{"compound": "Cs4(TeO4)(SeO4)", "space_group": "P3m1, No. 156", "system": "treated as non-magnetic", "method": "HSE06", "formation energy per atom [eV atom⁻¹]": -1.4}
{"compound": "Ag2MgSiTe4", "space_group": "I-42m", "method": "r2SCAN", "formation energy per atom [eV atom⁻¹]": -0.3}
{"compound": "Tb2Au2Zn15", "space_group": "R-3m", "method": "r2SCAN", "formation energy per atom [eV atom⁻¹]": -0.3}
{"compound": "SrAg4Al6", "space_group": "P-6m2, No. 187", "method": "r2SCAN", "formation energy per atom [eV atom⁻¹]": -0.2}
{"compound": "Sr2Al2SiO7", "space_group": "P21, No. 4", "method": "r2SCAN", "formation energy per atom [eV atom⁻¹]": -3.3, "expt.": "Sr2Al2SiO7 (P-421m): formation enthalpy -941.83 kcal/mol (298 K)"}
{"compound": "Cs8Cd8MnIn7F48", "space_group": "P-1, No. 2", "method": "r2SCAN", "formation energy per atom [eV atom⁻¹]": -2.8}
{"compound": "Ba11In6O3", "space_group": "I4/mcm, No. 140", "method": "r2SCAN", "formation energy per atom [eV atom⁻¹]": -1.2}
{"compound": "ScFe6Ge6", "space_group": "P6/mmm, No. 191", "method": "r2SCAN", "formation energy per atom [eV atom⁻¹]": -0.2}
{"compound": "Mg2Rh5GeB2", "space_group": "P4/mbm, No. 127", "method": "r2SCAN", "formation energy per atom [eV atom⁻¹]": -0.7}
{"compound": "SnGeSe2", "space_group": "R3m, No. 160", "method": "r²SCAN+rVV10", "formation energy per atom [eV atom⁻¹]": -0.3}
{"compound": "Ti9C2N4", "space_group": "P-3c1, No. 165", "method": "r2SCAN", "formation energy per atom [eV atom⁻¹]": -1.3}
{"compound": "Sc2TiPt3", "space_group": "P4/mmm", "method": "r2SCAN", "formation energy per atom [eV atom⁻¹]": -1.1}